Simulation summary

[PBEsol] hcp Zn, +4.5% biaxial strain in the (11-20) plane, other dimensions held: mean distance to the nearest neighbour = 2.592 Å, shortest distance from Zn to its first shell of neighbours = 2.592 Å
[PBEsol] Ti₂CN [R3m], on the lattice of Hf2CN: mean distance to the nearest neighbour = 2.113 Å, mean distance from the Ti site to its 4 nearest neighbours = 2.132 Å
[PBEsol] RbI [Fm-3m], on the lattice of KI: mean distance to the nearest neighbour = 3.507 Å, mean distance from the Rb site to its 6 nearest neighbours = 3.507 Å
[PBEsol] W₃Nb₂ [R-3m], on the lattice of W3Mo2: mean distance to the nearest neighbour = 2.703 Å, mean distance from the Nb site to its 8 nearest neighbours = 2.733 Å
[PBEsol] ScGaAlN3 [P3m1], on the lattice of ScInAlN3: mean distance to the nearest neighbour = 2.178 Å, mean distance from the Ga site to its 6 nearest neighbours = 2.205 Å
[r²SCAN+D3(BJ)] SiC [Cmmm], +6.75% shear strain between [010] and [100]: mean distance to the nearest neighbour = 1.621 Å, shortest distance from C to its first shell of neighbours = 1.371 Å, longest distance from C to its first shell of neighbours = 1.371 Å
[PBEsol] ordered Sc₀.₅Ga₀.₅N [P-4m2], on the lattice of InGaN2: mean distance to the nearest neighbour = 2.041 Å, mean distance from the Sc site to its 4 nearest neighbours = 2.104 Å
[PBEsol] Sr₂NH [R-3m], +2.4% uniaxial strain along [11-20], other dimensions held: mean distance to the nearest neighbour = 2.621 Å, shortest distance from N to its first shell of neighbours = 2.560 Å, longest distance from N to its first shell of neighbours = 2.591 Å
[PBEsol] AlBN2 [P3m1], -2.25% uniaxial strain along [1-100], other dimensions held: mean distance to the nearest neighbour = 1.625 Å, shortest distance from N to its first shell of neighbours = 1.515 Å, longest distance from N to its first shell of neighbours = 1.882 Å
[PBEsol] 3C-GaP, -3% biaxial strain in the (111) plane, other dimensions held: mean distance to the nearest neighbour = 2.303 Å, shortest distance from Ga to its first shell of neighbours = 2.303 Å, longest distance from Ga to its first shell of neighbours = 2.324 Å
[PBEsol] NaRhO2 [R-3m], on the lattice of CuRhO2: mean distance to the nearest neighbour = 1.953 Å, mean distance from the Na site to its 2 nearest neighbours = 1.945 Å
[PBEsol] B₂NP [P3m1], +3.6% shear strain between [11-20] and [1-100]: mean distance to the nearest neighbour = 1.675 Å, shortest distance from B to its first shell of neighbours = 1.590 Å, longest distance from B to its first shell of neighbours = 1.783 Å
[PBEsol] rock-salt ZrC [Fm-3m], +1.12% shear strain between [110] and [001]: mean distance to the nearest neighbour = 2.334 Å, shortest distance from Zr to its first shell of neighbours = 2.334 Å, longest distance from Zr to its first shell of neighbours = 2.335 Å
[PBEsol] SrGaSiH [P3m1], +2.4% biaxial strain in the (0001) plane (remark: doubtful): mean distance to the nearest neighbour = 2.121 Å, shortest distance from H to its first shell of neighbours = 1.750 Å, longest distance from H to its first shell of neighbours = 1.750 Å
[PBEsol] PdTe [P6₃/mmc], on the lattice of ScTe: mean distance to the nearest neighbour = 2.908 Å, mean distance from the Pd site to its 6 nearest neighbours = 2.908 Å
[PBEsol] zinc-blende Si₀.₅Ge₀.₅, -2.4% biaxial strain in the (001) plane, other dimensions held: mean distance to the nearest neighbour = 2.368 Å, shortest distance from Si to its first shell of neighbours = 2.368 Å, longest distance from Si to its first shell of neighbours = 2.368 Å